We ran MS0 on a neutral Mo vacancy in V2MoSi in P42/mmc (32-atom cell, from the pure elements) (remark: doubtful: it includes the strain energy of another functional's geometry) and found that its defect formation energy is 2.69 eV.